Computed values

Calculations on SrRu2Ge2 (space group I4/mmm, no. 139) (r2SCAN structure) with r2SCAN + Boltzmann transport with a constant mean free path (remark: this method missed its lab check; the mean Hall coefficient's sign depends on the scattering that is assumed) yield an ordinary weak-field Hall coefficient at 295 K (negative if electron-like) (field along a) of -9.21 ×10⁻¹⁰ m³/C, an ordinary weak-field Hall coefficient at 295 K (negative if electron-like) (field along c) of 6.91 ×10⁻¹⁰ m³/C and an ordinary weak-field Hall coefficient at 295 K (negative if electron-like) (averaged over directions) of -3.84 ×10⁻¹⁰ m³/C.
Calculations on YNiP (space group P63/mmc, no. 194) (r2SCAN structure) with r2SCAN + Boltzmann transport with a constant relaxation time (remark: this method missed its lab check on Hall coefficients for a constant mean free path) yield an ordinary weak-field Hall coefficient at 295 K (negative if electron-like) (field along a) of -1.36 ×10⁻¹⁰ m³/C, an ordinary weak-field Hall coefficient at 295 K (negative if electron-like) (field along c) of 8.56 ×10⁻¹⁰ m³/C and an ordinary weak-field Hall coefficient at 295 K (negative if electron-like) (averaged over directions) of 1.94 ×10⁻¹⁰ m³/C.
With r2SCAN + Boltzmann transport with a constant relaxation time, we obtain for Ta2Co (space group I4/mcm, no. 140) (r2SCAN structure) (remark: this method missed its lab check on Hall coefficients for a constant mean free path) an ordinary weak-field Hall coefficient at 295 K (negative if electron-like) (field along a) of 2.73 ×10⁻¹⁰ m³/C, an ordinary weak-field Hall coefficient at 295 K (negative if electron-like) (field along c) of -1.86 ×10⁻¹⁰ m³/C and an ordinary weak-field Hall coefficient at 295 K (negative if electron-like) (averaged over directions) of 1.20 ×10⁻¹⁰ m³/C.
With LAK + Boltzmann transport with a constant relaxation time, we obtain for Ni2VGa (space group Fm-3m, no. 225) (r2SCAN structure) (remark: the same calculation in r2SCAN missed its lab check on Hall coefficients for a constant mean free path; the lattice has imaginary phonons at 295 K in one or more functionals) an ordinary weak-field Hall coefficient at 295 K (negative if electron-like) of 1.45 ×10⁻¹⁰ m³/C.
With LAK + Boltzmann transport with a constant relaxation time, we obtain for Ca4Ni4Ge3 (space group Cmcm, no. 63) (r2SCAN structure, axes a < b < c) (remark: the same calculation in r2SCAN missed its lab check on Hall coefficients for a constant mean free path; so anisotropic that a polycrystal's value can lie far from the mean) an ordinary weak-field Hall coefficient at 295 K (negative if electron-like) (field along a) of -15.2 ×10⁻¹⁰ m³/C, an ordinary weak-field Hall coefficient at 295 K (negative if electron-like) (field along b) of 1.61 ×10⁻¹⁰ m³/C, an ordinary weak-field Hall coefficient at 295 K (negative if electron-like) (field along c) of 0.964 ×10⁻¹⁰ m³/C and an ordinary weak-field Hall coefficient at 295 K (negative if electron-like) (averaged over directions) of -4.19 ×10⁻¹⁰ m³/C.
With r2SCAN with spin–orbit coupling + Boltzmann transport with a constant relaxation time, we obtain for rock-salt YP (space group Fm-3m) (r2SCAN structure) (remark: the same calculation in r2SCAN missed its lab check on Hall coefficients for a constant mean free path) an ordinary weak-field Hall coefficient at 295 K (negative if electron-like) of -33.3 ×10⁻¹⁰ m³/C.
With HSE06 + Boltzmann transport with a constant relaxation time, we obtain for HfOsSi (space group P-62m, no. 189) (r2SCAN structure) (remark: the same calculation in r2SCAN missed its lab check on Hall coefficients for a constant mean free path; a component's sign depends on the scattering that is assumed; so anisotropic that a polycrystal's value can lie far from the mean) an ordinary weak-field Hall coefficient at 295 K (negative if electron-like) (field along a) of 0.224 ×10⁻¹⁰ m³/C, an ordinary weak-field Hall coefficient at 295 K (negative if electron-like) (field along c) of -18.3 ×10⁻¹⁰ m³/C and an ordinary weak-field Hall coefficient at 295 K (negative if electron-like) (averaged over directions) of -5.95 ×10⁻¹⁰ m³/C.
Calculations on β-LiPb (space group Pm-3m) (r2SCAN structure) with LAK + Boltzmann transport with a constant mean free path (remark: the same calculation in r2SCAN missed its lab check; the lattice has imaginary phonons at 295 K in one or more functionals) yield an ordinary weak-field Hall coefficient at 295 K (negative if electron-like) of -0.063 ×10⁻¹⁰ m³/C.
Calculations on TiS (space group P-6m2, no. 187) with r2SCAN + Boltzmann transport with electron-phonon scattering (remark: this method missed its lab check on Hall coefficients for a constant mean free path) yield an ordinary weak-field Hall coefficient at 295 K (negative if electron-like) (field along a) of 85.0 ×10⁻¹⁰ m³/C, an ordinary weak-field Hall coefficient at 295 K (negative if electron-like) (field along c) of 58.5 ×10⁻¹⁰ m³/C, an ordinary weak-field Hall coefficient at 295 K (negative if electron-like) (averaged over directions) of 76.2 ×10⁻¹⁰ m³/C and a phonon-limited Hall mobility at 295 K (from the means over directions) of 250 cm²/(V s).
With r2SCAN + Boltzmann transport with a constant relaxation time, we obtain for NbNiTe5 (space group Cmcm, no. 63) (r2SCAN structure, axes a < b < c) (remark: this method missed its lab check on Hall coefficients for a constant mean free path; without dispersion, so weakly bound layers or chains may lie too far apart; a component's sign depends on the scattering that is assumed; so anisotropic that a polycrystal's value can lie far from the mean) an ordinary weak-field Hall coefficient at 295 K (negative if electron-like) (field along a) of -28.8 ×10⁻¹⁰ m³/C, an ordinary weak-field Hall coefficient at 295 K (negative if electron-like) (field along b) of 4.95 ×10⁻¹⁰ m³/C, an ordinary weak-field Hall coefficient at 295 K (negative if electron-like) (field along c) of -2.16 ×10⁻¹⁰ m³/C and an ordinary weak-field Hall coefficient at 295 K (negative if electron-like) (averaged over directions) of -8.66 ×10⁻¹⁰ m³/C.
Calculations on Nb2B3 (space group Cmcm, no. 63) (r2SCAN structure, axes c < a < b) with HSE06 + Boltzmann transport with a constant relaxation time (remark: the same calculation in r2SCAN missed its lab check on Hall coefficients for a constant mean free path) yield an ordinary weak-field Hall coefficient at 295 K (negative if electron-like) (field along a) of -0.980 ×10⁻¹⁰ m³/C, an ordinary weak-field Hall coefficient at 295 K (negative if electron-like) (field along b) of -0.751 ×10⁻¹⁰ m³/C, an ordinary weak-field Hall coefficient at 295 K (negative if electron-like) (field along c) of -2.33 ×10⁻¹⁰ m³/C and an ordinary weak-field Hall coefficient at 295 K (negative if electron-like) (averaged over directions) of -1.35 ×10⁻¹⁰ m³/C.
With PBEsol + Boltzmann transport with a constant relaxation time, we obtain for Lu5Si3C (space group P63/mcm) (r2SCAN structure) (remark: the same calculation in r2SCAN missed its lab check on Hall coefficients for a constant mean free path; a component's sign depends on the scattering that is assumed; so anisotropic that a polycrystal's value can lie far from the mean) an ordinary weak-field Hall coefficient at 295 K (negative if electron-like) (field along a) of 5.46 ×10⁻¹⁰ m³/C, an ordinary weak-field Hall coefficient at 295 K (negative if electron-like) (field along c) of -9.11 ×10⁻¹⁰ m³/C and an ordinary weak-field Hall coefficient at 295 K (negative if electron-like) (averaged over directions) of 0.600 ×10⁻¹⁰ m³/C.
With r2SCAN with spin–orbit coupling + Boltzmann transport with a constant relaxation time, we obtain for BaMgGe (space group P4/nmm) (r2SCAN structure) (remark: the same calculation in r2SCAN missed its lab check on Hall coefficients for a constant mean free path; its Fermi surface is small, so slight doping could change this greatly; the mean Hall coefficient's sign depends on the scattering that is assumed; so anisotropic that a polycrystal's value can lie far from the mean) an ordinary weak-field Hall coefficient at 295 K (negative if electron-like) (field along a) of -40.9 ×10⁻¹⁰ m³/C, an ordinary weak-field Hall coefficient at 295 K (negative if electron-like) (field along c) of -25.5 ×10⁻¹⁰ m³/C and an ordinary weak-field Hall coefficient at 295 K (negative if electron-like) (averaged over directions) of -35.8 ×10⁻¹⁰ m³/C.
With PBEsol + Boltzmann transport with a constant mean free path, we obtain for CaPb (space group P4/mmm, no. 123) (r2SCAN structure) (remark: the same calculation in r2SCAN missed its lab check; the lattice has imaginary phonons at 295 K in one or more functionals; the mean Hall coefficient's sign depends on the scattering that is assumed; so anisotropic that a polycrystal's value can lie far from the mean) an ordinary weak-field Hall coefficient at 295 K (negative if electron-like) (field along a) of 2.72 ×10⁻¹⁰ m³/C, an ordinary weak-field Hall coefficient at 295 K (negative if electron-like) (field along c) of -0.965 ×10⁻¹⁰ m³/C and an ordinary weak-field Hall coefficient at 295 K (negative if electron-like) (averaged over directions) of 1.49 ×10⁻¹⁰ m³/C.
Calculations on Ru2Si (space group Pnma, no. 62) (r2SCAN structure, axes b < a < c) with LAK + Boltzmann transport with a constant mean free path (remark: the same calculation in r2SCAN missed its lab check; a component's sign depends on the scattering that is assumed) yield an ordinary weak-field Hall coefficient at 295 K (negative if electron-like) (field along a) of 1.61 ×10⁻¹⁰ m³/C, an ordinary weak-field Hall coefficient at 295 K (negative if electron-like) (field along b) of 1.37 ×10⁻¹⁰ m³/C, an ordinary weak-field Hall coefficient at 295 K (negative if electron-like) (field along c) of -0.401 ×10⁻¹⁰ m³/C and an ordinary weak-field Hall coefficient at 295 K (negative if electron-like) (averaged over directions) of 0.861 ×10⁻¹⁰ m³/C.
With r2SCAN + Boltzmann transport with a constant relaxation time, we obtain for Y2CoGa8 (space group P4/mmm, no. 123) (r2SCAN structure) (remark: this method missed its lab check on Hall coefficients for a constant mean free path; so anisotropic that a polycrystal's value can lie far from the mean) an ordinary weak-field Hall coefficient at 295 K (negative if electron-like) (field along a) of -1.87 ×10⁻¹⁰ m³/C, an ordinary weak-field Hall coefficient at 295 K (negative if electron-like) (field along c) of -3.42 ×10⁻¹⁰ m³/C and an ordinary weak-field Hall coefficient at 295 K (negative if electron-like) (averaged over directions) of -2.39 ×10⁻¹⁰ m³/C.
Calculations on BaCd11 (space group I41/amd, no. 141) (r2SCAN structure) with LAK + Boltzmann transport with a constant mean free path (remark: the same calculation in r2SCAN missed its lab check; the mean Hall coefficient's sign depends on the scattering that is assumed) yield an ordinary weak-field Hall coefficient at 295 K (negative if electron-like) (field along a) of 2.88 ×10⁻¹⁰ m³/C, an ordinary weak-field Hall coefficient at 295 K (negative if electron-like) (field along c) of -4.50 ×10⁻¹⁰ m³/C and an ordinary weak-field Hall coefficient at 295 K (negative if electron-like) (averaged over directions) of 0.419 ×10⁻¹⁰ m³/C.
Calculations on MgZr2 (space group R-3m, no. 166) (r2SCAN structure) with HSE06 + Boltzmann transport with a constant mean free path (remark: the same calculation in r2SCAN missed its lab check; the mean Hall coefficient's sign depends on the scattering that is assumed; so anisotropic that a polycrystal's value can lie far from the mean) yield an ordinary weak-field Hall coefficient at 295 K (negative if electron-like) (field along a) of -4.18 ×10⁻¹⁰ m³/C, an ordinary weak-field Hall coefficient at 295 K (negative if electron-like) (field along c) of -4.59 ×10⁻¹⁰ m³/C and an ordinary weak-field Hall coefficient at 295 K (negative if electron-like) (averaged over directions) of -4.32 ×10⁻¹⁰ m³/C.
Calculations on NiPdTe (space group Pnma, no. 62) (r2SCAN structure, axes b < c < a) with PBEsol + Boltzmann transport with a constant mean free path (remark: the same calculation in r2SCAN missed its lab check) yield an ordinary weak-field Hall coefficient at 295 K (negative if electron-like) (field along a) of -2.26 ×10⁻¹⁰ m³/C, an ordinary weak-field Hall coefficient at 295 K (negative if electron-like) (field along b) of -3.05 ×10⁻¹⁰ m³/C, an ordinary weak-field Hall coefficient at 295 K (negative if electron-like) (field along c) of 0.772 ×10⁻¹⁰ m³/C and an ordinary weak-field Hall coefficient at 295 K (negative if electron-like) (averaged over directions) of -1.51 ×10⁻¹⁰ m³/C.
With r2SCAN + Boltzmann transport with a constant mean free path, we obtain for LaCu2Sn2 (space group P4/nmm, no. 129) (r2SCAN structure) (remark: this method missed its lab check) an ordinary weak-field Hall coefficient at 295 K (negative if electron-like) (field along a) of 3.44 ×10⁻¹⁰ m³/C, an ordinary weak-field Hall coefficient at 295 K (negative if electron-like) (field along c) of 4.11 ×10⁻¹⁰ m³/C and an ordinary weak-field Hall coefficient at 295 K (negative if electron-like) (averaged over directions) of 3.66 ×10⁻¹⁰ m³/C.
Calculations on D022 Al3V (space group I4/mmm, no. 139) (r2SCAN structure) with LAK + Boltzmann transport with a constant relaxation time (remark: the same calculation in r2SCAN missed its lab check on Hall coefficients for a constant mean free path; the mean Hall coefficient's sign depends on the scattering that is assumed) yield an ordinary weak-field Hall coefficient at 295 K (negative if electron-like) (field along a) of -118 ×10⁻¹⁰ m³/C, an ordinary weak-field Hall coefficient at 295 K (negative if electron-like) (field along c) of -64.3 ×10⁻¹⁰ m³/C and an ordinary weak-field Hall coefficient at 295 K (negative if electron-like) (averaged over directions) of -99.9 ×10⁻¹⁰ m³/C.
Calculations on B2 CuBe (r2SCAN structure) with PBEsol + Boltzmann transport with a constant relaxation time (remark: the same calculation in r2SCAN missed its lab check on Hall coefficients for a constant mean free path) yield an ordinary weak-field Hall coefficient at 295 K (negative if electron-like) of 0.323 ×10⁻¹⁰ m³/C.
With r2SCAN with spin–orbit coupling + Boltzmann transport with a constant relaxation time, we obtain for CaPdIn2 (space group Cmcm, no. 63) (r2SCAN structure, axes a < c < b) (remark: the same calculation in r2SCAN missed its lab check on Hall coefficients for a constant mean free path; a component's sign depends on the scattering that is assumed) an ordinary weak-field Hall coefficient at 295 K (negative if electron-like) (field along a) of -0.404 ×10⁻¹⁰ m³/C, an ordinary weak-field Hall coefficient at 295 K (negative if electron-like) (field along b) of 3.16 ×10⁻¹⁰ m³/C, an ordinary weak-field Hall coefficient at 295 K (negative if electron-like) (field along c) of 1.23 ×10⁻¹⁰ m³/C and an ordinary weak-field Hall coefficient at 295 K (negative if electron-like) (averaged over directions) of 1.33 ×10⁻¹⁰ m³/C.
With r2SCAN with spin–orbit coupling + Boltzmann transport with a constant mean free path, we obtain for BaPtGe3 (space group I4mm, no. 107) (r2SCAN structure) (remark: the same calculation in r2SCAN missed its lab check; a component's sign depends on the scattering that is assumed) an ordinary weak-field Hall coefficient at 295 K (negative if electron-like) (field along a) of 0.250 ×10⁻¹⁰ m³/C, an ordinary weak-field Hall coefficient at 295 K (negative if electron-like) (field along c) of 3.66 ×10⁻¹⁰ m³/C and an ordinary weak-field Hall coefficient at 295 K (negative if electron-like) (averaged over directions) of 1.39 ×10⁻¹⁰ m³/C.